Simulation summary

formula; case; method; remark; result
OH-terminated anatase TiO₂(001) (4.7 terminal OH nm⁻²); "Ti atom (in Br3Ti; bonded to 3 Br, and to 2 O of the surface) of the adsorbed product of the step O-H* + TiBr4 → O-TiBr3* + HBr, coverage 0.78 per nm²"; HSE06 ΔSCF on r2SCAN+rVV10 geometries; "not checked against measurements; the real surface's full reconstruction is left out; the product may have lower forms; less sure for a transition metal in a compound"; Ti 2p3/2 binding energy shift relative to Ti bonded to 4 Br in gas-phase TiBr₄ -0.99 eV
clean (100)-oriented TiN surface; "surface Ti atom (bonded to 5 N, and to Al of the adsorbate; 0.1 Å below the adsorbate-free surface's top heavy atom) beside the adsorbed product of the step AlEt3 → AlEt2* + Et*, coverage 0.86 per nm²"; PBEsol ΔSCF on r2SCAN+rVV10 geometries; "its lab check passed, but had no case like this; the product may have lower forms"; Ti 2p3/2 relative binding energy (substrate line set to zero) -0.16 eV